DFT results

wurtzite Al0.75Sc0.25N:Hf with 6.25% cation-site substitution and 2.08% of cation sites vacant for charge compensation, (0001) epitaxial film, -3% biaxial strain, alloy modeled by one Al32Sc12Hf3N48 SQS by r²SCAN+rVV10 (remark: not checked against measurements) => lattice constant a 3.175 Å, lattice constant c 5.091 Å
W (space group Im-3m), Pd replacing W at the peak of the γ-surface path for a 1/2[1-11] displacement on (110) by r2SCAN meta-GGA => Bader charge of Pd (on the site nearest the fault plane) -0.79 e, distance from Pd to its nearest atom (on the site nearest the fault plane) 2.731 Å, Bader charge of Pd (far from the fault) -0.77 e, distance from Pd to its nearest atom (far from the fault) 2.771 Å, relaxation volume (far from the fault) -0.5 Å³
4H-SiC (space group P63mc), W on C's site, on the 2b site with 4 Si neighbours at a mean 1.88 Å by r2SCAN meta-GGA => distance from the W atom to its nearest neighbour, Si (charge 0) 2.22 Å, displacement of the W atom from the lattice site (charge 0) 1.08 Å, distance from the W atom to its nearest neighbour, Si (charge -1) 2.25 Å, displacement of the W atom from the lattice site (charge -1) 1.09 Å
gas-phase protolysis Rh(C2H4)2Cp + HCOOH → Rh(C2H4)2(HCOO) + CpH by ωB97X-D3(BJ) => activation entropy at 298 K and 1 bar (from separated reactants, singlet path) -186.1 J/(mol K), zero-point contribution to the activation enthalpy (from separated reactants, singlet path) -9.9 kJ/mol
gas-phase dissociative ionization e⁻ + Ag(CNMe) → Ag + CNMe⁺ + 2 e⁻, CNMe: methyl isocyanide by r²SCAN-D4//ωB97X-D3(BJ) (remark: not checked against measurements) => thermochemical threshold energy at 0 K 11.53 eV
TiSi2 (space group Fddd), C54-type structure, setting with b < a < c, sheared along [100] on the (001) plane, remaining stresses relaxed to zero by DFT (PBEsol) => true shear stress (at 21% shear strain) 14.8 GPa, true shear stress (at 24.5% shear strain) 15.4 GPa, true shear stress (at 26.2% shear strain) 15.1 GPa, true shear stress (at 28% shear strain) 14.6 GPa
reaction Al(iPr-amd)(CH3)2* → Al(iPr-amd)(CH3)* + CH3* on Cu(111), iPr-amd: N,N'-diisopropylacetamidinate by harmonic transition-state theory on RPBE//rev-vdW-DF2 => log10 of the backward rate constant in s⁻¹ (300 °C, per site at unit coverages) 1.7, log10 of the reaction probability per collision from the gas (300 °C) -26.1
WSi2 (space group I4/mmm), free-standing 0.63 nm diameter [001] nanowire, 18 atoms per repeat, as W6Si12 by PBEsol on rescaled r²SCAN geometries => density of states at the Fermi level 0.642 states/(eV atom)
underdense amorphous InGaZnO4 of density 4.75 g/cm³, H atom (neighbours Ga at 1.57 Å (which has 3 O), In at 2.28 Å (4 O); nearest O at 2.45 and 2.66 Å) at interstitial H (charge -1; as H on metal; nearest metals Ga at 1.6 Å, In at 2.3 Å, Zn at 2.7 Å, Ga at 3.0 Å and Ga at 3.0 Å) by r2SCAN meta-GGA (remark: such values missed their lab check, which had only other elements; a learned potential made the glass; usually not the lowest form at this charge; includes a lasting rearrangement of the glass) => quadrupole coupling C_Q of ²H 0.069 MHz, field-gradient asymmetry η 0.17
cubic GaAs, Sr_Ga center, charge state -1, off-center Sr, free-carrier scattering neglected, defect concentration 1×10²⁰ cm⁻³, 300 K, RTA by PBEsol (partly with r²SCAN force constants) + T-matrix and Boltzmann transport (remark: the same calculation in r2SCAN missed its lab check on dopants that give free carriers; the defect's scattering is probably a little low; from a small supercell, whose images affect the defect strongly; rough, as an atom is too loosely held to be harmonic) => phonon frequency (below which 50% of the heat is carried) 2.1 THz, phonon mean free path (below which 50% of the heat is carried) 53 nm
scission of CH3NC* into CH2NC* and H* on the (100) face of the δ phase of Ni2Si terminated by Ni (axes b < a < c) by harmonic transition-state theory on optB88-vdW//rev-vdW-DF2 (remark: the same calculation in rev-vdW-DF2 missed its lab check on barriers) => log10 of the forward rate constant in s⁻¹ (200 °C) 2.7, log10 of the forward rate constant in s⁻¹ (300 °C) 4.4, log10 of the forward rate constant in s⁻¹ (400 °C) 5.6, log10 of the backward rate constant in s⁻¹ (300 °C, per site at unit coverages) 8.7
Mo(OH)Cl4 adspecies on the Si termination of Mo3Si(110) by RPBE//rev-vdW-DF2 (remark: the same calculation in rev-vdW-DF2 missed its lab check) => formation energy (against Mo(s), HCl(g), H2O(g) and H2(g)) -2.50 eV
amorphous multicomponent oxide with In, Ga and Zn cations in a mole ratio of 4:1:1, In atom (neighbours O at 2.03, 2.07, 2.11 and 2.13 Å; nearest metal Ga at 3.25 Å; 2.49 Å from the defect) at an O vacancy (charge +1; the missing O was bonded to 4 In; nearest metals In at 2.2 Å, In at 2.3 Å, In at 2.5 Å, In at 2.7 Å and Ga at 3.3 Å) by LAK on r²SCAN geometries (remark: not checked against measurements; a learned potential made the glass; it may ionize in a larger cell; the isotropic part lacks core polarization; this form is never the stable one in HSE06) => isotropic ¹¹⁵In hyperfine coupling 135 MHz, principal ¹¹⁵In hyperfine value (smallest in size) 132 MHz, principal ¹¹⁵In hyperfine value (middle in size) 133 MHz, principal ¹¹⁵In hyperfine value (largest in size) 139 MHz
the reaction CH3CH(CH2)NCH* → CH3CH(CH)NCH* + H* on Al/Co-terminated CoAl(110) by rev-vdW-DF2 => C-H distance in the transition state (breaking bond) 1.75 Å, magnitude of the transition state's imaginary frequency (rigid slab) 717 cm-1, net Bader charge on the adsorbate in the transition state -1.74 e, zero-point correction to the forward barrier -0.15 eV
cyclo[C(CHCH2)CHCHCHCH]* + * → cyclo[C(CCH2)CHCHCHCH]* + H* on IrAl(110) (Al/Ir-terminated) by optB88-vdW//rev-vdW-DF2 (remark: the same calculation in rev-vdW-DF2 missed its lab check) => activation barrier from the adsorbed reactant 1.15 eV
(110) face of rutile TiO2 without adsorbates, reaction Ti(acac)2* + Hacac(g) → Ti(acac)3* + H* (on O) at a top Ti atom (originally bonded to 5 O), simulation cell with a 1.15 nm² cross-section parallel to the surface by HSE06-D3(BJ)//r²SCAN+rVV10 (remark: not checked against measurements; a state may be metastable; crowded by its periodic images; sensitive to the slab's thickness) => reaction energy of the ligand's uptake -1.17 eV
amorphous ternary oxide containing gallium and zinc in a mole ratio of 1 to 2, O atom (bonded to 3 Ga; 3.18 Å from the defect) at an O vacancy holding one H (charge +1; as H on metal; the missing O was bonded to 2 Ga and 1 Zn; nearest metals Ga at 1.7 Å, Zn at 2.9 Å, Ga at 3.0 Å, Zn at 3.4 Å and Zn at 3.4 Å) by r2SCAN meta-GGA (remark: such values missed their lab check; a learned potential made the glass) => quadrupole coupling C_Q of ¹⁷O 4.38 MHz, field-gradient asymmetry η 0.36
NMe3 adsorbed on bare Mo(110), adsorbed as the whole molecule, 0.89 per square nanometre by r²SCAN+rVV10 => shortest bond from adsorbate N to surface Mo 2.40 Å, largest change in C-N bond length on adsorption 0.030 Å
W/o-Hf0.5Zr0.5O2/W stack in short circuit ((001)-oriented Pca2_1 film, (110)-oriented metal), 8 cation planes thick, ordered alloy, bcc W strained to fit the film, abrupt single-domain model, polarization counted from cubic fluorite, with Ta in place of all the outermost cations and 1/2 O added for each outermost cation at its top interface, polarized toward the top interface by PBEsol on r²SCAN+rVV10 geometries (remark: not checked against measurements) => shift of the top interface's electron barrier from the stoichiometric interface's -0.62 eV
α-cristobalite SiO2(101) with 4.9 single silanols per nm², reaction O-H* + SiMe3Cl + pyridine → O-SiMe3* + pyridine·HCl (first ligand exchange), 1.63 nm² cell by RPBE//r²SCAN+rVV10 (remark: not checked against measurements) => co-adsorption energy of both molecules before reaction (negative if bound) -0.14 eV, reaction energy (from the separated reactants to the separated products) -0.22 eV, reaction energy (from the separated reactants to the separated products, at the best site found) -0.19 eV, reaction energy (from the separated reactants to the adsorbed products, before desorption) 0.35 eV, desorption energy of the gaseous product -0.57 eV
wurtzite AlN with Ca on 8.33% of the cation sites and Si on 8.33% of the cation sites, (0001) film at +2% biaxial strain, one quasi-random Al40Ca4Si4N48 cell, uniform polarization reversal through the layered hexagonal structure by r2SCAN meta-GGA (remark: the same calculation in r2SCAN+rVV10 missed its lab check; real films switch at far lower fields) => intrinsic coercive field from the path's steepest slope (forward) 32.9 MV/cm, intrinsic coercive field from the path's steepest slope (backward) 33.3 MV/cm
α-Al2O3(0001), hydroxylated, 15.3 bridging OH groups/nm², reaction O-H* + O-SiMe2(NMe2)* → (O)2SiMe2* + HNMe2 (later ligand exchange; following O-H* + SiMe2(NMe2)2 → O-SiMe2(NMe2)* + HNMe2; the grafted Si is bonded to one O of the surface), cell cross-section 1.37 nm² parallel to the surface by r²SCAN+rVV10 (remark: this method missed its lab check on barriers) => activation barrier 1.00 eV, reverse barrier (from the adsorbed products) 0.92 eV
SrTiO3/BaZrO3 superlattice (perovskite structure, (001) orientation), 3 and 1 cation planes in turn, stress-free, space group Pc, pseudocubic axes a ≤ b by PBEsol on r²SCAN+rVV10 geometries (remark: not checked against measurements) => mean Born effective charge of O along a -2.92 e, mean Born effective charge of O along b -2.92 e, mean Born effective charge of O along c -3.09 e
amorphous multicomponent oxide with In, Ga and Zn cations in a mole ratio of 2:2:1, O atom (bonded to 2 In and 1 Ga; to 3 In and 1 Ga without the defect; 2.90 Å from the defect) at interstitial H (charge -1; as a hydroxyl; nearest metals Ga at 2.4 Å, Zn at 2.4 Å, Ga at 2.6 Å, In at 2.8 Å and Zn at 2.9 Å) by HSE06 on r²SCAN geometries (remark: such values missed their lab check; a learned potential made the glass; it may ionize in a larger cell; metals trap two of the electrons, and in HSE06 such forms are almost never as stable as charge +1) => quadrupole coupling C_Q of ¹⁷O 5.37 MHz